Computed values

monoclinic Ge1 Hf2 Ni1 Si1 (space group C2/m, #12) / r2SCAN meta-GGA / shear modulus G: 82.9 GPa / elastic modulus: 214 GPa / Poisson coefficient: 0.29 / volumetric mass density: 10.8 g/cm^3 / hydrostatic bulk modulus: 167 GPa / universal anisotropy index A^U: 0.43
orthorhombic Sr2ZrSe4 (strontium zirconium selenide) (space group Pbam, #55) / r2SCAN+rVV10 / shear modulus G: 26.4 GPa / elastic modulus: 67.3 GPa / Poisson coefficient: 0.28 / volumetric mass density: 4.91 g/cm^3 / hydrostatic bulk modulus: 49.6 GPa / universal anisotropy index A^U: 0.36
tetragonal As1 La4 S3 (space group I4/mmm, #139) / r2SCAN+rVV10 / shear modulus G: 45.2 GPa / elastic modulus: 115 GPa / Poisson coefficient: 0.27 / volumetric mass density: 5.74 g/cm^3 / hydrostatic bulk modulus: 83.1 GPa / universal anisotropy index A^U: 1.8
C9H11CdClN6O (space group P-1) / r2SCAN+rVV10 / shear modulus G: 5.0 GPa / elastic modulus: 12.8 GPa / Poisson coefficient: 0.27 / volumetric mass density: 1.95 g/cm^3 / hydrostatic bulk modulus: 6.0 GPa / universal anisotropy index A^U: 13
hexagonal Ag3 As1 Ca3 Sb2 (space group P-62m, #189) / r2SCAN meta-GGA / shear modulus G: 34.5 GPa / elastic modulus: 86.3 GPa / Poisson coefficient: 0.25 / volumetric mass density: 5.91 g/cm^3 / hydrostatic bulk modulus: 57.7 GPa / universal anisotropy index A^U: 0.01
orthorhombic S1 Sc2 Si1 (space group Cmcm, #63) / r2SCAN meta-GGA / shear modulus G: 70.8 GPa / elastic modulus: 173 GPa / Poisson coefficient: 0.22 / volumetric mass density: 3.48 g/cm^3 / hydrostatic bulk modulus: 104 GPa / universal anisotropy index A^U: 0.56
CaYPd4In2 (space group P-6m2) / r2SCAN meta-GGA / shear modulus G: 32.4 GPa / elastic modulus: 86.5 GPa / Poisson coefficient: 0.33 / volumetric mass density: 7.97 g/cm^3 / hydrostatic bulk modulus: 85.2 GPa / universal anisotropy index A^U: 0.11
monoclinic BiIn2CrS6 (bismuth indium chromium sulfide) (space group P21/m, #11) / r2SCAN+rVV10 / shear modulus G: 19.2 GPa / elastic modulus: 47.6 GPa / Poisson coefficient: 0.24 / volumetric mass density: 4.85 g/cm^3 / hydrostatic bulk modulus: 28.7 GPa / universal anisotropy index A^U: 0.66